Calculated properties

Task: estimate the binary-encounter-Bethe (BEB) theory on G0W0 levels//ωB97X-D3(BJ) result for gaseous ReO(OH) (name: hydroxooxorhenium) (remark: not checked against measurements).
Answer: total electron-impact ionization cross section at 8 eV 0.00888 Å², total electron-impact ionization cross section at 10 eV 0.333 Å², total electron-impact ionization cross section at 12 eV 0.928 Å², total electron-impact ionization cross section at 15 eV 2.01 Å², total electron-impact ionization cross section at 20 eV 4.01 Å² and total electron-impact ionization cross section at 30 eV 6.61 Å²

Q: What does binary-encounter-Bethe (BEB) theory on G0W0 levels//ωB97X-D3(BJ) give for gaseous MgCp(NEt2) (name: (cyclopentadienyl)(diethylamido)magnesium) (remark: not checked against measurements)?
A: The total electron-impact ionization cross section at 8 eV is 0.171 Å², the total electron-impact ionization cross section at 10 eV is 1.08 Å², the total electron-impact ionization cross section at 12 eV is 2.46 Å², the total electron-impact ionization cross section at 15 eV is 5.66 Å², the total electron-impact ionization cross section at 20 eV is 12.1 Å² and the total electron-impact ionization cross section at 30 eV is 21.4 Å².

Task: estimate the binary-encounter-Bethe (BEB) theory on G0W0 levels//ωB97X-D3(BJ) result for gaseous MnH(CO)3 (name: tricarbonylhydridomanganese) (remark: not checked against measurements; a ground state's spin is unsure).
Answer: total electron-impact ionization cross section at 8 eV 0.0515 Å², total electron-impact ionization cross section at 10 eV 0.383 Å², total electron-impact ionization cross section at 12 eV 0.987 Å², total electron-impact ionization cross section at 15 eV 1.86 Å², total electron-impact ionization cross section at 20 eV 4.17 Å² and total electron-impact ionization cross section at 30 eV 8.26 Å²

Task: estimate the binary-encounter-Bethe (BEB) theory on G0W0 levels//ωB97X-D3(BJ) result for gaseous Ge(OH) (name: hydroxogermanium) (remark: not checked against measurements).
Answer: total electron-impact ionization cross section at 8 eV 0.201 Å², total electron-impact ionization cross section at 10 eV 0.656 Å², total electron-impact ionization cross section at 12 eV 1.06 Å², total electron-impact ionization cross section at 15 eV 1.90 Å², total electron-impact ionization cross section at 20 eV 3.18 Å² and total electron-impact ionization cross section at 30 eV 4.77 Å²

Task: estimate the binary-encounter-Bethe (BEB) theory on G0W0 levels//ωB97X-D3(BJ) result for gaseous Ti(SiMe3)(OMe)3 (name: trimethoxo(trimethylsilyl)titanium) (remark: not checked against measurements).
Answer: total electron-impact ionization cross section at 8 eV 0.0539 Å², total electron-impact ionization cross section at 10 eV 0.473 Å², total electron-impact ionization cross section at 12 eV 1.86 Å², total electron-impact ionization cross section at 15 eV 5.04 Å², total electron-impact ionization cross section at 20 eV 12.4 Å² and total electron-impact ionization cross section at 30 eV 22.7 Å²

Q: What does binary-encounter-Bethe (BEB) theory on G0W0 levels//ωB97X-D3(BJ) give for gaseous Ta(NH2)3 (name: triamidotantalum) (remark: not checked against measurements)?
A: The total electron-impact ionization cross section at 8 eV is 1.51 Å², the total electron-impact ionization cross section at 10 eV is 2.50 Å², the total electron-impact ionization cross section at 12 eV is 3.90 Å², the total electron-impact ionization cross section at 15 eV is 5.89 Å², the total electron-impact ionization cross section at 20 eV is 9.01 Å² and the total electron-impact ionization cross section at 30 eV is 12.9 Å².

Task: estimate the binary-encounter-Bethe (BEB) theory on G0W0 levels//ωB97X-D3(BJ) result for gaseous Fe(CO)4(CNMe) (name: tetracarbonyl(methyl isocyanide)iron) (remark: not checked against measurements).
Answer: total electron-impact ionization cross section at 8 eV 0.0941 Å², total electron-impact ionization cross section at 10 eV 0.645 Å², total electron-impact ionization cross section at 12 eV 1.26 Å², total electron-impact ionization cross section at 15 eV 2.40 Å², total electron-impact ionization cross section at 20 eV 6.41 Å² and total electron-impact ionization cross section at 30 eV 13.4 Å²

Task: estimate the binary-encounter-Bethe (BEB) theory on Hartree-Fock orbitals with an ωB97M-V threshold result for gaseous Cr(CO)4(NH3) (name: amminetetracarbonylchromium) (remark: not checked against measurements; its ionization threshold is unsure).
Answer: total electron-impact ionization cross section at 8 eV 0.110 Å², total electron-impact ionization cross section at 10 eV 0.627 Å², total electron-impact ionization cross section at 12 eV 1.21 Å², total electron-impact ionization cross section at 15 eV 1.97 Å², total electron-impact ionization cross section at 20 eV 4.39 Å² and total electron-impact ionization cross section at 30 eV 9.67 Å²